Simulation summary

Crystal, Space group, Method, Hole mass (harmonic mean over directions) [m_e]
Al2OTe2, Imm2, rMGGAC, 1.506